Task: estimate the PBEsol on HSE06 bands result for conduction electrons in wurtzite-derived Mg2PN3.
Answer: drift mobility μa along a at room temperature 190 cm2/V·s, carrier drift mobility in the b direction at room temperature 210 cm2/V·s and 300 K charge-carrier drift mobility parallel to the c-axis 110 cm2/V·s